According to r²SCAN+rVV10, PaLaRb₂Te₄ [P2/m, #10] has a Pa 5f orbital occupancy per atom of 1.9, an occupied Pa 5f band centre relative to E_F of -0.66 eV, a Te 5s orbital occupancy per atom of 1.7, an occupied Te 5s band centre relative to E_F of -11.50 eV, a Te 5p orbital occupancy per atom of 4.7 and an occupied Te 5p band centre relative to E_F of -3.17 eV.

At the r2SCAN level, In₄AuAg [P4/mmm, #123] shows an Ag 4d orbital occupancy per atom of 9.7, an occupied Ag 4d band centre relative to E_F of -5.61 eV, an Au 5d orbital occupancy per atom of 9.5, an occupied Au 5d band centre relative to E_F of -5.32 eV, an In 5s orbital occupancy per atom of 1.2 and an occupied In 5s band centre relative to E_F of -5.46 eV.